Li₃Ce₃InS₈ in R-3m by r2SCAN meta-GGA → average volume per atom 22.8 Å3/atom
CaIn₂O₄ in Fd-3m by r2SCAN meta-GGA → elastic tensor component C11 167 GPa, elastic tensor component C12 121 GPa, elastic tensor component C44 61.3 GPa